[PBEsol on HSE06 geometries] zinc-blende gallium monophosphide, nearest-neighbor Si_Ga–Si_Ga pair, charge +1, spin 1/2, about C2v symmetry, nucleus: Ga with 4 P at 2.35 to 2.37 Å, 7.66 Å from the atom with the most spin, mean of 2 alike (remark: rough, as it's sensitive to the k-mesh; the isotropic part lacks core polarization): ⁶⁹Ga isotropic hyperfine coupling = 95.0 MHz, ⁶⁹Ga anisotropic hyperfine parameter b (A∥ = a + 2b) = 2.55 MHz
[r2SCAN+rVV10] layered hexagonal Zn0.67Mg0.33O, held flat, with Ti substituted on 4.17% of cation sites and 4.17% of cation sites left vacant for charge compensation, σ = 0, single SQS configuration, Zn28Mg16Ti2O48 (remark: not checked against measurements): relative energy with respect to the wurtzite phase = 1.4 meV per formula unit
[HSE06] polar o-HfO2 co-doped on the cation sublattice with Ba (3.12%) and Mo (3.12%), fully relaxed (zero stress), one Hf30BaMoO64 SQS realization, single ferroelectric domain, Voigt axes 1 ∥ long lattice vector and 3 ∥ P counted from fluorite (remark: not checked against measurements; functionals disagree widely): clamped-film piezoelectric coefficient d33,f along c = -8.36 pm/V
[PBEsol on HSE06 geometries] elemental silicon-I, vanadium interstitial defect next to a substitutional gold impurity, charge -1, spin 3/2, about C3v symmetry, nucleus: Si with 4 Si at 2.35 to 2.36 Å, 6.09 Å from the atom with the most spin, mean of 6 alike (remark: sensitive to the k-mesh; the isotropic part lacks core polarization): ²⁹Si Fermi contact term = 2.00 MHz, ²⁹Si dipolar hyperfine coupling T (A∥ = a_iso + 2T) = 0.29 MHz
[ωB97M-V/SMD//B3LYP-D4] the aqueous cleavage of the Si-O bond of SiF3-OSi(OH)3 (a cluster model of SiO2) by HF, no further explicit waters, etchant at 1 mol/L, associative path (remark: this method missed its lab check): electronic energy of the entrance-channel complex relative to the separated-reactant asymptote = -27.8 kJ/mol, electronic energy of TS1 (Si–F bond formation and H transfer) relative to the separated reactants = 71.8 kJ/mol, ΔE_elec of the intermediate (adduct) vs. separated reactants = -26.4 kJ/mol, electronic energy of the post-reaction complex with respect to the separated reactants = -22.4 kJ/mol
[r2SCAN-D4//rev-vdW-DF2] solid La2(OtBu)2(C5H5)4, molecular solid, space group: P21/c, formula units per primitive cell: 2, packing: hypothetical, from the Er analog (remark: the same calculation in rev-vdW-DF2 missed its lab check on differences between like compounds; melting and decomposition are ignored; this method overstates metal-organics' vapor pressures, on average over tenfold; a very soft mode may overstate the entropy and pressure): log₁₀[p_vap(25 °C)/Pa] = -7.3, log₁₀[p_vap(200 °C)/Pa] = 2.1, log₁₀[p_vap(250 °C)/Pa] = 3.6, log₁₀[p_vap(300 °C)/Pa] = 4.9, equilibrium sublimation temperature at p = 1 Torr = 474 K
[HSE06] rutile tin(IV) oxide in P4_2/mnm, No. 136, nearest-neighbor N_O–N_O pair, Q = +2, S = 1, ~C1 (remark: such values missed their lab check; not corrected for spin contamination): axial ZFS DSS from the spin-spin interaction alone = 17432 MHz, unsigned ZFS E value (electron spin dipolar term only) = 287 MHz
[r²SCAN] amorphous indium gallium zinc oxide with an atomic ratio of In:Ga:Zn = 2:1:1, O atom (neighbours Ga at 1.84 Å (which has 4 O), Ga at 1.92 Å (5 O), In at 2.09 Å (3 O); 3.46 Å from the defect) at an O vacancy holding one H (charge 0; as H on metal; the missing O was bonded to 2 In and 1 Ga; nearest metals In at 1.7 Å, Ga at 2.0 Å, In at 2.2 Å, Zn at 3.8 Å and In at 3.9 Å) (remark: not checked against measurements; a learned potential made the glass; it may ionize in a larger cell; this form is never the stable one in HSE06): oxygen-17 isotropic hyperfine coupling (HFC) = -38.0 MHz, ¹⁷O hyperfine principal value (smallest in magnitude) = -28.5 MHz, intermediate-magnitude principal component of the oxygen-17 hyperfine interaction = -28.6 MHz, oxygen-17 principal hyperfine parameter A of largest magnitude = -56.9 MHz